Calculated properties

[HSE06 on r2SCAN geometries] Ga-Zn-O in the amorphous phase (Ga:Zn at. ratio 1:5), Zn atom (bonded to 4 O; to 5 O without the defect; 2.29 Å from the defect) at an O vacancy with one H 2.4 Å away (charge -1; as H on metal; the missing O was bonded to 4 Zn; the metals nearest to the vacant site are Zn at 1.6 Å, Zn at 1.6 Å, Zn at 1.8 Å, Zn at 2.3 Å and Zn at 3.2 Å) (remark: such values missed their lab check; a learned potential made the glass; the structure isn't a minimum in HSE06; it may ionize in a larger cell; metals trap two of the electrons, and in HSE06 such forms are almost never as stable as charge +1): ⁶⁷Zn quadrupole coupling C_Q (eQV_zz/h) = 17.2 MHz
[DD-PBE0 on HSE06 geometries] 4H-SiC, aluminum–aluminum complex (Al_{Si}–Al_{Si}), 4H polytype, charge -1, spin 1/2, on the hexagonal site of Si and the hexagonal site of Si, about Cs symmetry, nucleus: C with 4 Si at 1.88 to 1.89 Å, 3.0 Å from the atom with the most spin, mean of 2 alike: ¹³C Fermi contact term a = 1.11 MHz, ¹³C anisotropic hyperfine parameter b (A∥ = a + 2b) = 2.45 MHz, net unpaired spin inside the atomic Voronoi polyhedron = 0.020 electrons
[r2SCAN on a learned potential's geometries] an extra O atom in amorphous W39Si23N38, mean over cells (remark: a learned potential made the glass; too high, as those sites weren't relaxed in DFT): median ΔE of the other sites relative to the lowest-energy site = 2.92 eV
[CCSD(T)//ωB97X-D3(BJ)] gas-phase dissociation Sn(allyl)Cl3 → Sn(allyl)Cl2 + Cl (remark: not checked against measurements): bond strength (BDE, 0 K) = 3.69 eV
[r2SCAN] non-crystalline In–Ga–Zn oxide with [In]:[Ga]:[Zn] = 3:1:2, Zn atom (bonded to 5 O; 3.85 Å from the defect) at an O vacancy (charge 0; the missing O was bonded to 2 In, 1 Ga and 1 Zn; nearest metals In at 1.7 Å, Ga at 1.8 Å, In at 2.7 Å, Zn at 2.7 Å and Ga at 3.6 Å) (remark: not checked against measurements; a learned potential made the glass; with the core hole its sign may differ): initial-state ΔBE(Zn 1s) vs. the Zn mean in the defect-free film = 0.12 eV, initial-state Zn 1s core-level shift (CLS) from the same atom's binding energy in the pristine structure = -0.03 eV
[PBEsol] clean InP(110), band of the Mo-Cl stretch of Cl bonded to Mo (one mode per cell) at the reacting site after the step MoO2Cl2 → MoO2Cl* + Cl*, 1.5 nm² surface cell (remark: not checked against measurements; the product may have lower forms): IR intensity per cell with the field normal to the surface = 41 km/mol
[r2SCAN] non-crystalline In–Ga–Zn oxide with [In]:[Ga]:[Zn] = 1:4:1, Zn atom (bonded to 4 O; 2.84 Å from the defect) at interstitial H (charge -1; as H on metal; nearest metals In at 1.7 Å, Ga at 2.6 Å, In at 2.7 Å, Ga at 2.8 Å and Zn at 2.8 Å) (remark: not checked against measurements; a learned potential made the glass; usually not the lowest form at this charge; without the cell's charged background, about 0.2 eV higher per unit of positive charge; with the core hole its sign may differ): initial-state ΔBE(Zn 1s) vs. the Zn mean in the defect-free film = -0.20 eV, initial-state Zn 1s core-level shift (CLS) from the same atom's binding energy in the pristine structure = -0.15 eV
[r2SCAN] Al3Sc in No. 221, L1_2 structure, uniaxial tension along [210], all other stress components relaxed: strain energy at 15% tensile strain = 127.8 meV/atom, strain energy at 17.5% tensile strain = 158.2 meV/atom, strain energy at 18.8% tensile strain = 173.3 meV/atom, strain energy at 20% tensile strain = 187.8 meV/atom
[r2SCAN + Landauer transport] O at the Σ7 (321)[-111] symmetric tilt grain boundary in fcc Ir, substituting for Ir, 1.21 solute atoms per nm² (remark: this method missed its lab check on pure metals' clean boundaries; may not be converged): excess specific resistance relative to the clean boundary = 0.036 fΩ m², area-specific resistance = 0.791 fΩ m², mean electron reflectance = 61.3 %, ballistic Landauer conductance per unit area = 0.7751 ×10¹⁵ S/m²
[LAK on r2SCAN geometries] Ga-Zn-O in the amorphous phase (Ga:Zn at. ratio 1:1), Ga atom (bonded to 4 O at 1.81 to 1.87 Å), defect-free, melt-quenched sample 6 (remark: such values missed their lab check; a learned potential made the glass): nuclear quadrupole coupling constant C_Q of ⁷¹Ga = 13.4 MHz
[rev-vdW-DF2] hydroxylated α-cristobalite SiO2(101) (single silanols, 4.9 OH/nm²), band of the antisymmetric C-H stretch of CH3 bonded to N (the lower in wavenumber of 2 such; 5 modes per cell) at the reacting site after the step Zr-O-H* + Hf(NMe2)4 → Zr-O-Hf(NMe2)3* + HNMe2 (earlier: ZrCl4 binds at O-H and loses Cl as HCl, then H2O replaces the grafted group's Cl with OH, releasing HCl (three times)), 1.6 nm² surface cell (remark: the product may have lower forms): mean length of the bonds involved in the stretch = 1.110 Å
[RPBE on r2SCAN+rVV10 geometries] ferroelectric o-phase (Pca21) HfO2 (001) layer between two grounded N-terminated TiN (111) contacts, film thickness 8 cation planes, misfit strain taken up by rock-salt TiN, sharp interfaces, no domain walls, P measured from cubic fluorite (remark: the same calculation in r2SCAN+rVV10 missed its lab check; an electrode reconstructed; includes any change in the interface's bonding): n-type SBH difference between polarization states (away from minus toward the electrode) = -1.82 eV
[HISS] interstitial hydrogen in amorphous indium germanium oxide (In:Ge = 5:1), sample average (remark: a learned potential made the glass; not checked against measurements; some of its traps are shallow in r2SCAN, and may ionise in a larger cell): CTL (+1/-1) depth from the CBM, most stable site at each charge = -0.52 eV
[HSE06 on r2SCAN+rVV10 geometries] polar orthorhombic (Pca21) HfO2 with Sc on 3.12% of the cation sites and V on 3.12% of the cation sites, stress-free, one quasi-random Hf30ScVO64 cell, lowest unconstrained path found for polarization reversal in 32 formula units: calculated band gap (at the transition state) = 3.73 eV
[RPBE on r2SCAN geometries] HfC in No. 225, vacancy-mediated migration of iridium, replacing carbon, with a carbon-site vacancy as its partner (remark: not checked against measurements; activation energies built on it missed their lab check): 3D migration barrier = 3.09 eV, highest saddle-point energy for solute jumps, relative to the most stable solute–vacancy pair = 1.29 eV
[HSE06 on r2SCAN+rVV10 geometries] (La, Ta):Hf0.5Zr0.5O2, antipolar orthorhombic Pbca, La/(all cations) = 6.25%, Ta/(all cations) = 6.25%, polar-phase (001) in-plane lattice, ε∥ = +2%, this phase in its lowest-energy epitaxial orientation, single quasirandom Hf14Zr14La2Ta2O64 supercell (remark: not checked against measurements): ΔE_HOMO relative to the polar Pca2_1 film, aligned at the anions = 0.05 eV, CBM relative to the polar Pca21 film's CBM, anion-aligned = -0.18 eV
[r2SCAN+rVV10] PSG with a 1:8 P:Si atomic ratio (modeled as Si32P4O74), reaction P=O + HCl → P(Cl)-OH of one molecule with one P=O bond, at an individual P=O group chosen for a low-lying transition state, bond distance 1.45 Å, target P bearing 4 O, the group's O linked to 1 P (remark: the glass is a bond-switching model; the highest of 2 saddles): calculated E_LUMO − E_HOMO at Γ for the TS cell = 4.52 eV
[HSE06] HfZrO4 in Pc, Y on Zr's site next to Y on Zr's site, polar orthorhombic phase, Hf and Zr in alternate (001) planes, charge -1, spin 1/2, about C1 symmetry, nucleus: Zr with 7 O at 1.98 to 2.27 Å, 3.09 Å from the atom with the most spin (remark: this charge is never the stable one): ⁹¹Zr quadrupole coupling constant CQ = 26.6 MHz, EFG asymmetry (Vxx − Vyy)/Vzz = 0.65, net unpaired spin inside the atomic Voronoi polyhedron = -0.006 electrons, atomic s spin population ρs (PAW sphere) = -0.001 electrons, atomic d spin population ρd (PAW sphere) = -0.004 electrons
[rev-vdW-DF2] reaction Ni(EtCp)2* → Ni(cyclo[C(CHCH3)CHCHCHCH])(EtCp)* + H* on Ni/Si-terminated NiSi(111) precovered with 2.6 Si per nm², supercell area of 1.54 nm² (remark: this method missed its lab check on clean surfaces' barriers): Ea from the adsorbed reactant = 1.06 eV, saddle-point energy with respect to the gaseous reactant = -0.81 eV
[PBEsol ΔSCF on r2SCAN geometries] alpha-quartz GeO2, nitrogen–nitrogen complex (N_{O}–N_{O}), charge 0, atom: Ge with 3 O at 1.75 to 1.77 Å and 1 N at 1.85 Å, 1.9 Å from the defect (remark: such values missed their lab check): Ge 2p core-level shift relative to the perfect crystal = 0.00 eV
[r2SCAN] C in No. 227, C-site B at a full 60° dislocation, Burgers vector 1/2⟨110⟩, line along ⟨110⟩, glide plane (111), core structure: glide set, with a 5/7 ring and its core atoms paired along the line, one defect per 10.1 Å of line: d_min(B–X) in bulk, X = any neighboring atom, charge state -1 = 1.58 Å, Löwdin charge of B in the bulk, charge state -1 = -0.03 e
[harmonic transition-state theory on optB88-vdW//rev-vdW-DF2] the reaction Si3H8* → SiH3SiHSiH3* + H* on Si-terminated tetragonal WSi2(112) precovered with 14.5 Si per nm², 1.24 nm² cell (remark: the same calculation in rev-vdW-DF2 missed its lab check on clean surfaces' barriers; the surface itself rearranges; the layer rearranges into a lower form than its reference; the search may have missed a lower arrangement of the layer): reactive sticking coefficient at 300 °C (log10) = -0.1
[r2SCAN+rVV10] chlorine-passivated Si(111) surface with one Cl per outermost Si atom, F atom (bonded to Si of the surface; F-surface Si 1.61 Å) of reacted XeF2 (split into Xe (with no bond to the surface) and 2 × F (on Si)), coverage 0.87 × 10¹⁴ cm⁻² (remark: other products may be lower): height along the surface normal, measured from the adsorbate-free slab's topmost heavy atom = 0.3 Å
[HSE06] monoclinic ZrO2 in P21/c, F on O's site next to Si on Zr's site, charge 0, spin 1/2, on the O site with 4 Zr at a mean 2.21 Å, about C1 symmetry, nucleus: O with 1 Si at 1.66 Å and 2 Zr at 2.13 to 2.22 Å, 1.66 Å from the atom with the most spin (remark: this charge is never the stable one): ¹⁷O hyperfine coupling (Axx + Ayy + Azz)/3 = -62.0 MHz, electron–nuclear dipolar coupling constant T for ¹⁷O (A∥ = A_iso + 2T) = -8.70 MHz, ¹⁷O quadrupole coupling constant = -3.21 MHz, EFG asymmetry (Vxx − Vyy)/Vzz = 0.53, net unpaired spin inside the atomic Voronoi polyhedron = 0.053 electrons, atomic s spin population ρs (PAW sphere) = 0.007 electrons
[LAK with a full core hole on r2SCAN geometries] non-crystalline In–Ga–Zn oxide with [In]:[Ga]:[Zn] = 2:1:1, O atom (neighbours Ga at 1.83 Å (which has 4 O), Ga at 1.95 Å (5 O), In at 2.16 Å (6 O)), melt-quench model no. 8, without defects, 1 eV smearing, energy calibration from the experimental ZnO peak position (remark: not checked against measurements; a learned potential made the glass): X-ray absorption cross-section σ at O K-edge peak 1 of 3 = 0.80 Mb, O K-edge XANES peak height (absolute cross section, 2nd of 3 peaks) = 0.90 Mb, oxygen K-edge X-ray absorption cross section at peak 3 of 3 = 0.35 Mb
[ωB97M-V/SMD//B3LYP-D4] acid hydrolysis of the Si–N bond in the silicon nitride cluster model Si(NH2)3-NH2 by H3O⁺ in aqueous solution, 2 additional explicit water molecules, 1 M etchant, associative pathway, not the lowest path found (remark: this method missed its lab check; ωB97M-V's Si-N barriers are far below those from measured etch rates): Gibbs free energy barrier at 25 °C (largest rise from the reactants or any preceding minimum) = 34.6 kJ/mol
[r2SCAN] TiSi2 in Fddd, added Cd atom, having taken the site of one Si, which it pushed off: partial charge on cadmium from Bader analysis = -0.15 e, local magnetic moment on Cd = 0 Bohr magnetons, V_rel = 27.9 Å³, d_min(Cd-Si) = 2.60 Å, d_min(Cd-Ti) = 2.71 Å
[r2SCAN+rVV10] H-terminated Ge(111) with one H per top-layer Ge atom, etch step (*Ge)GeCl3 + Cl(g) → *Ge• + GeCl4(g) (Cl• breaking the last Ge-Ge back bond; once the site has reacted with 2 HCl), 1.25 nm² supercell (remark: this method missed its lab check on barriers; a barrierless path may exist; its electronic state is in doubt; semilocal DFT tends to lower or remove radicals' barriers): Ea,rev (from the adsorbed products) = 2.22 eV, effective barrier including desorption, defined as the largest rise from any state to a later state = 0.37 eV
[optB88-vdW//rev-vdW-DF2] reaction H2* + Br* → HBr* + H* on Al-terminated D023-ZrAl3(110) (remark: not checked against measurements): reaction energy at infinite separation of the adsorbed species = 1.45 eV
[HSE06] ZrSiO4 in I41/amd, vacancy of O next to interstitial H, charge 0, spin 1/2, about Cs symmetry, nucleus: Zr with 7 O at 2.14 to 2.29 Å, with the most spin (remark: this charge is never the stable one): net unpaired spin inside the atomic Voronoi polyhedron = 0.473 electrons, atomic s spin population ρs (PAW sphere) = 0.047 electrons, p contribution to the site's PAW-sphere spin magnetisation = 0.001 electrons, atomic d spin population ρd (PAW sphere) = 0.359 electrons, atomic f spin population ρf (PAW sphere) = 0.001 electrons
[transition-state theory on r2SCAN+rVV10] isolated Au adatom on monolayer WS2 under 3% biaxial tensile strain (remark: this method missed its lab check on barriers; the prefactor is assumed, and may be tenfold off; only a scale, as the barrier is under 3 kT): surface-diffusion hop rate per path, lowest-barrier direction, 250 °C = 1.2e+12 s⁻¹, surface-diffusion hop rate per path, lowest-barrier direction, 400 °C = 2.5e+12 s⁻¹
[r2SCAN] polar orthorhombic HfO2 (space group Pca2_1) with 9.38% of the cations replaced by Sc and 9.38% by V, fully relaxed (zero stress), one Hf26Sc3V3O64 SQS realization, single ferroelectric domain, Voigt axes 1 ∥ long lattice vector and 3 ∥ P counted from fluorite (remark: not checked against measurements): piezoelectric coefficient e31 = -1.69 C/m2, piezoelectric coefficient e32 = -0.91 C/m2, piezoelectric coefficient e15 = -0.43 C/m2, piezoelectric coefficient e24 = 0.40 C/m2